Computed values

According to HSE06 hybrid DFT, the Sr–H complex (Sr_Hf–H_i) in monoclinic HfO2 (space group P2_1/c) (charge-state-specific ground-state geometry) (remark: the pair may not be bound; not checked against measurements) has an ε(-1/-3) − E_VBM at ΔV/V = -1.5% (hydrostatic) of 4.536 eV, an ε(-1/-3) − E_VBM at ΔV/V = +1.5% (hydrostatic) of 4.476 eV, a thermodynamic transition level ε(-1/-3) relative to the valence band maximum under +2% biaxial strain in the (001) plane of 4.476 eV, a defect level E(-1/-3) − Ev, uniaxially stressed along [100] to -1% strain of 4.521 eV and a defect level E(-1/-3) − Ev, uniaxially stressed along [100] to +1% strain of 4.465 eV.

At the HSE06 hybrid DFT level, the Cd–F complex (Cd_Ga–F_i) in GaN (gallium nitride) (charge-state-specific ground-state geometry) (remark: the spin is unsure; not checked against measurements) shows an ε(0/-1) − E_VBM at ΔV/V = -1.5% (hydrostatic) of 0.901 eV, an ε(0/-1) − E_VBM at ΔV/V = +1.5% (hydrostatic) of 1.004 eV, a thermodynamic transition level ε(0/-1) relative to the valence band maximum under -2% biaxial strain in the (001) plane of 1.017 eV, a thermodynamic transition level ε(0/-1) relative to the valence band maximum under +2% biaxial strain in the (001) plane of 0.756 eV, an ε(0/-1) − E_VBM for the lowest-energy orientation under [100] uniaxial stress at -1% strain of 0.928 eV and an ε(0/-1) − E_VBM for the lowest-energy orientation under [100] uniaxial stress at +1% strain of 0.904 eV.